Calculated properties

Compound, System, Theory, Remark, Result
3C-SiC, "Mn-on-C substitution, q = +1, 2S = 2, relaxed to a structure like Mn_i + adjacent vacancy", r2SCAN, -, distance from Mn to Si (the 3 nearest Si among the neighbors of Mn and of its starting site) 2.14 Å; stretching force constant between Mn and Si (the 3 nearest Si among the neighbors of Mn and of its starting site) 14.5 eV/Å²; distance from Mn to C (the 3 nearest C among the neighbors of Mn and of its starting site) 2.30 Å; stretching force constant between Mn and C (the 3 nearest C among the neighbors of Mn and of its starting site) 2.3 eV/Å²; distance from Mn to Si (the 4th nearest Si among the neighbors of Mn and of its starting site) 2.73 Å; stretching force constant between Mn and Si (the 4th nearest Si among the neighbors of Mn and of its starting site) -0.8 eV/Å²
c-Si, "substitutional Mn, neutral charge state, spin magnetic moment 3 μB", HSE06, "rough, as its electronic state depends on the k-points", distance from Mn to Si (the nearest Si) 2.45 Å; stretching force constant between Mn and Si (the nearest Si) 7.0 eV/Å²; distance from Mn to Si (the 2nd to 4th nearest Si) 2.46 Å; stretching force constant between Mn and Si (the 2nd to 4th nearest Si) 5.3 eV/Å²